Compound  Space group  Case  Method  Workfunction [eV]
AlFeRh$_2$ (111) surface  #225  -  r2SCAN meta-GGA  4.08
ReW$_3$Zr$_2$ (21$\bar{3}$1) surface  #166  -  r2SCAN meta-GGA  3.77
Li2Pd2Al  I4/mmm  (001) surface  DFT (PBEsol)  2.56
ThLaB$_4$C$_2$ (122) surface  #55  -  r2SCAN meta-GGA  2.59
Nb$_3$S$_4$ (11$\bar{2}$0) surface  #176  -  r2SCAN meta-GGA  4.72
W$_2$TaB$_2$ (211) surface  #127  -  r2SCAN meta-GGA  4.33
Al$_3$Co (10$\bar{1}$3) surface  #194  non-spin-polarized  r2SCAN meta-GGA  4.40
InAg$_2$Sc (331) surface  #225  -  r2SCAN meta-GGA  3.83